Calculated properties

Pt-segregated Ru(0001)/α-quartz SiO2(0001) coincidence interface, O-terminated, most stable site, one solute atom per 0.82 nm², matched at 13:4 surface cells, rotated by 13.9°, SiO2 strained by -0.9% and -0.9% by r²SCAN (remark: an idealized interface, with no sites tried inside the SiO2) => solute-to-nearest-Ru distance for the Pt solute 2.60 angstrom, solute-to-nearest-O distance for the Pt solute 2.85 angstrom, Bader partial charge of the Pt impurity atom -0.36 e, Voronoi volume of the Pt solute 15.7 Å³